Computed values

## perovskite BaTiO3 with 4 Hf for Ti in 8 formula units, one quasi-random cell, stress-free, space group Cc
HSE06 on r2SCAN+rVV10 geometries results
remark: not checked against measurements
calculated energy band gap: 4.18 eV

## MoCp(NH) adsorbed on Mo/N-terminated β-Mo2N(001)
optB88-vdW//rev-vdW-DF2 results
remark: the same calculation in rev-vdW-DF2 missed its lab check
formation energy w.r.t. Mo(s) + CH4(g) + NH3(g) + H2(g): 3.57 eV

## surface decomposition of SiBrCH3* to SiCH3* + Br* on the Si termination of TiSi2(111) in the C54 phase
harmonic transition-state theory on RPBE//rev-vdW-DF2 results
log10 of the forward rate constant in s⁻¹ at 200 °C: 9.6
log10 of the forward rate constant in s⁻¹ at 300 °C: 10.2
log10 of the forward rate constant in s⁻¹ at 400 °C: 10.6
log₁₀(k_−1/s⁻¹), reverse step, per site with θ = 1 for each reacting adsorbate, T = 300 °C: 10.6

## ReOF⁻ + O dissociation channel of electron attachment to an isolated ReO2F molecule
B2GP-PLYP-D3(BJ)//ωB97X-D3(BJ) results
remark: not checked against measurements
reaction threshold energy from thermochemistry at 0 K: 4.88 eV

## amorphous phase of In-Ga-Zn-O with 5:1:6 cation stoichiometry, O atom (neighbours Ga at 1.86 Å (which has 4 O), Zn at 1.99 Å (4 O), Zn at 1.99 Å (4 O), In at 2.24 Å (6 O)), no defects, quench #3, broadening = 1 eV, energy calibrated to expt. ZnO peak
r2SCAN with half a core hole results
remark: such values missed their lab check; a learned potential made the glass
O K-edge XANES onset energy at σ = 0.25 Mb: 532.06 eV
O K-edge XAS centroid (528–548 eV): 539.10 eV
energy of the 1st of 4 peaks in the oxygen K-edge X-ray absorption spectrum: 533.8 eV
hν at the 2nd of 4 O K-edge absorption maxima: 537.4 eV
O K-edge absorption peak energy (3rd of 4 peaks): 543.8 eV
location of the 4th of 4 maxima in the O K-edge absorption cross-section: 547.3 eV

## hydroxylated monoclinic HfO2(001), with 7.6 bridging OH per nm², surface O atom (bonded to 2 Hf, and to Hf of the adsorbate; 0.2 Å below the adsorbate-free surface's top heavy atom) beside the adsorbed product of the step O-H* + HfCl4 → O-HfCl3* + HCl, coverage 0.95 per nm²
r2SCAN+rVV10 results
remark: the product may have lower forms
shortest O–Hf bond length: 2.03 Å
largest bond length d(O–Hf): 2.13 Å
d(O–Hf_ads): 2.11 Å

## free-standing (100) slab of tetragonal (P42/nmc) Hf0.5Zr0.5O2 with 7 cation layers, clean slab, Hf and Zr on alternating planes, indexed to a 3.6 × 3.6 × 5.2 Å bulk cell
r2SCAN+rVV10 results
remark: not checked against measurements; the film left that phase as it relaxed, and what it became depends on the search
surface excess energy per unit area relative to the parent crystal, averaged over both sides: 1.788 J/m2
E_rel (reference: bulk monoclinic P21/c): 686.0 meV per cation
abs(E_vac(top face) − E_vac(bottom face)): 0.00 eV

## CoAl(110) slab with Al/Co termination and a CH3C adsorbate layer, A = 0.91 nm²
rev-vdW-DF2 results
work function at an adsorbate density of 1.1 nm⁻²: 4.58 eV
adsorbate Bader charge, averaged over the adlayer, at 1.1 adsorbates/nm²: -0.72 e
work function at an adsorbate density of 2.2 nm⁻²: 4.21 eV
adsorbate Bader charge, averaged over the adlayer, at 2.2 adsorbates/nm²: -0.73 e
work function at an adsorbate density of 3.3 nm⁻²: 3.92 eV
adsorbate Bader charge, averaged over the adlayer, at 3.3 adsorbates/nm²: -0.73 e

## gas-phase dissociative electron attachment e⁻ + MoCpH(CO)2 → MoH(CO)2 + Cp⁻
PBE0-D3(BJ)//ωB97X-D3(BJ) results
remark: not checked against measurements; a ground state's spin is unsure
reaction threshold energy from thermochemistry at 0 K: 2.51 eV

## gas-phase reaction LaCp2(nPr) → LaCp2 + nPr
PBE0-D3(BJ) results
La-C bond distance to the departing ligand in the reactant complex: 2.491 Å
Wiberg-Mayer bond order to the leaving group (total): 0.75
relaxed force constant (1/compliance constant) of the scissile bond: 115 N/m
q_Bader(leaving ligand) in the reactant: -0.58 e
D_e (frozen fragment geometries): 294 kJ/mol

## interstitial hydrogen in amorphous gallium zinc oxide (Ga:Zn = 5:1), 174-atom supercell, sample 1, E_F at the CBM, referenced to ½H2
DD-PBE0 results
remark: a learned potential made the glass; not checked against measurements; includes a lasting rearrangement of the glass
formation energy of a hydroxyl with two nearby trapped electrons at the most stable site in charge state -1: -0.49 eV

## amorphous-phase InGaZnO4, Zn atom (bonded to 4 O; 2.90 Å from the defect) at interstitial H (charge +1; as a hydroxyl; nearest metals Zn at 2.4 Å, In at 2.7 Å, In at 2.9 Å, Zn at 2.9 Å and In at 2.9 Å)
r2SCAN meta-GGA results
remark: such values missed their lab check; a learned potential made the glass; includes a lasting rearrangement of the glass
C_Q (e²qQ/h) of ⁶⁷Zn: 12.6 MHz
EFG asymmetry parameter η: 0.58

## wurtzite AlN with Mg on 16.7% of the cation sites and Ta on 8.33% of the cation sites, (0001) film at +1% biaxial strain, one quasi-random Al36Mg8Ta4N48 cell, lowest unconstrained path found for polarization reversal in 48 formula units
HSE06 on r2SCAN+rVV10 geometries results
calculated energy band gap (at the transition state): 3.06 eV

## alpha-quartz SiO2 (P3221), interstitial Fe, charge +1, spin 3/2, about C2 symmetry, nucleus: Si with 4 O at 1.60 to 1.65 Å, 3.25 Å from the atom with the most spin, mean of 2 alike
r2SCAN on HSE06 geometries results
remark: the isotropic part lacks core polarization
isotropic part of the ²⁹Si hyperfine tensor: -0.48 MHz
axial spin-dipolar term b of the ²⁹Si A-tensor (A∥ = a_iso + 2b): -0.43 MHz

## homoatomic Ru adatoms on the ruthenium (0001) surface, A = 1.02 nm²
optB88-vdW//rev-vdW-DF2 results
remark: not checked against measurements
average formation energy per adsorbate with respect to solid Ru, 1.0 adsorbates/nm²: 1.26 eV
average formation energy per adsorbate with respect to solid Ru, 15.7 adsorbates/nm²: 0.00 eV

## B19 MoIr (#51), after r2SCAN structural relaxation, unit cell with b < a < c
HSE06 + Boltzmann transport with a constant mean free path results
remark: not checked against measurements
relative resistivity change in a transverse magnetic field (orbital effect, averaged over three axes, B times mean free path of 100 T nm): 0.85 %
relative resistivity change in a transverse magnetic field (orbital effect, averaged over three axes, B times mean free path of 1000 T nm): 19 %
relative resistivity change from orbital motion in a longitudinal magnetic field, averaged over three axes at Bℓ = 100 T nm: 0.20 %
relative resistivity change from orbital motion in a longitudinal magnetic field, averaged over three axes at Bℓ = 1000 T nm: 4.4 %

## Cl:Si(001)-2×1, band of the Ge-Cl stretch of Cl bonded to Ge (one mode per cell) at the reacting site before the step H(g) + Cl* → HCl(g) (at a surface Ge atom next to Si), simulation cell of 2.4 nm²
r2SCAN+rVV10 results
harmonic frequency: 399 cm⁻¹

## pristine Mo(110), C atom (bonded to 3 H and O) of intact adsorbed MeOH, surface coverage 0.89 nm⁻²
r2SCAN+rVV10 results
remark: at best metastable, as a reacted form is lower
d(C–H): 1.09 Å
d(C–O): 1.44 Å
height above the topmost non-hydrogen atom of the adsorbate-free surface: 3.3 Å

## organosilicate glass (SiCOH) with CH3/Si = 1 (Si22C22O33H66 model), reaction Si-O + HCl → Si-Cl + H-O of one molecule with one Si-O bond, at the saddle point for cleaving one typical 1.63 Å bond of a 133° Si–O–Si bridge, attacked Si center with 3 O and 1 C ligands, leaving O linked to 2 Si
r2SCAN+rVV10 results
remark: the glass is a bond-switching model
leaving-group distance d(Si–O_lg) at the attacked Si: 1.87 Å
distance between the attacked Si and the Cl of the molecule: 2.48 Å
distance between the Cl of the molecule and the transferred H: 1.93 Å
O(leaving)–H(transferred) distance: 1.01 Å

## fluorine-doped silicate glass (SiOF) with 7 at% F (Si36F8O68 supercell), reaction Si-F + HF → Si-F + HF of one molecule with one Si-F bond, for the bond with the lowest-energy transition state found
rev-vdW-DF2 on r2SCAN+rVV10 geometries results
remark: barely checked against measurements; the glass is a bond-switching model; probably about 0.2 eV too low, to judge by coupled cluster on molecules
reaction barrier measured from the molecule's most stable state beside the bond: 1.28 eV

## amorphous In-Ga-Zn oxide (In:Ga:Zn = 1:3:2), Ga atom (bonded to 4 O; 3.67 Å from the defect) at an O vacancy holding one H (charge -1; as H on metal; the missing O was bonded to 3 Ga; nearest metals Ga at 1.4 Å, In at 2.1 Å, Zn at 2.4 Å, Ga at 3.3 Å and Ga at 3.4 Å)
LAK on r2SCAN geometries results
remark: such values missed their lab check; a learned potential made the glass; metals trap two of the electrons, and in HSE06 such forms are almost never as stable as charge +1
⁷¹Ga quadrupole coupling constant (C_Q): -17.3 MHz

## gaseous AlMe2(AsH3), name: (arsine)dimethylaluminium
ωB97X-D3(BJ) results
vibrational zero-point energy: 2.600 eV

## hydroxylated ZrO2(-111) in the monoclinic phase, with 4.5 bridging OH/nm², reaction O-H* + MoO2Br2 → O-MoO2Br* + HBr, supercell area 1.33 nm², p_gas = 10 Pa
transition-state theory on HSE06-D3(BJ)//r2SCAN+rVV10 results
remark: not checked against measurements; with estimated vibrations
E_A (Arrhenius) for volatile product desorption at 250 °C: 0.48 eV
log10 of the first-order rate constant for desorption of the gaseous product in s⁻¹ at 250 °C: 11.9

## gas-phase reaction TeH(NEtMe) → TeH + NEtMe
a collision-limit estimate on CCSD(T)//PBE0-D3(BJ) results
remark: not checked against measurements; spin-orbit coupling is treated only roughly
maximum possible log10 k∞ at 200 °C, k∞ in s⁻¹: -0.8
maximum possible log10 k∞ at 300 °C, k∞ in s⁻¹: 2.4
maximum possible log10 k∞ at 400 °C, k∞ in s⁻¹: 4.7

## gaseous YCp2(iBu)
PBE0-D3(BJ) results
magnitude of the dipole moment: 0.59 D
E_HOMO: -5.66 eV
calculated H-L gap: 4.57 eV
E_ZPE: 753.7 kJ/mol
S° at T = 298 K: 523 J/(mol K)
strongest infrared absorption peak, harmonic wavenumber: 790 cm⁻¹

## bare W(110), reaction SiMe3(NHSiMe3) → hmds* + H* (by N-H scission; SiMe3(NHSiMe3) = hexamethyldisilazane), 1.13 nm² cell
r2SCAN+rVV10 results
remark: this method missed its lab check on barriers
E_a from the adsorbed state: 0.70 eV
transition-state level, with the zero of energy at the separated reactants: -0.32 eV

## wet chemical oxidation of the Si-Si bond of SiH2(SiH3)-SiH3 (Si cluster model) with aqueous H2O2, 3 further explicit waters, etchant at 1 mol/L, a second alternative to the lowest path found, one-step oxidation
DLPNO-CCSD(T)/CBS//B3LYP-D4 plus ωB97M-V/SMD solvation results
remark: this method missed its lab check
ΔG‡(25 °C, largest rise from reactants or any earlier minimum): 143.4 kJ/mol

## gaseous WHF3⁻, doublet, anion of: trifluorohydridotungsten
ωB97X-D3(BJ) results
remark: a ground state's spin is unsure
r(W-H): 1.783 Å
length of the shortest bond between central W and ligand F: 1.865 Å
center-to-ligand d_max(W–F): 1.982 Å
min ∠F-W-F: 91 °
largest ∠F–W–F: 177 °
narrowest F–W–H angle: 89 °

## gas-phase dissociation SnMe(NH2)2⁻ → Sn(NH2)2⁻ + CH3
ωB97M-V//ωB97X-D3(BJ) results
remark: not checked against measurements
0 K dissociation energy: 2.60 eV

## gas-phase reaction Al(CH3)BrCl → AlBrCl + CH3
rev-vdW-DF2//PBE0-D3(BJ) results
remark: not checked against measurements
reaction enthalpy at 298 K: 326.0 kJ/mol

## pristine wurtzite ZnO(10-10), etch step HF(g) → F (on 1 Zn) + H (on 1 O) (HF splitting its H-F bond, starting over Zn and O), in-plane cell area of 1.34 nm²
r2SCAN+rVV10 results
remark: charges from the smooth valence density
sum of the Bader charges of the atoms from the gas phase (products adsorbed): -0.06 e

## zinc-blende silicon carbide, tungsten interstitial defect (W_i), minimum-energy geometry along the jump path
HSE06 hybrid DFT results
remark: not checked against measurements
trace of the relaxation volume tensor for q = +1, E_F at the VBM: 21.6 Å^3
defect relaxation volume in charge state +1 at E_F = E_CBM: 21.2 Å^3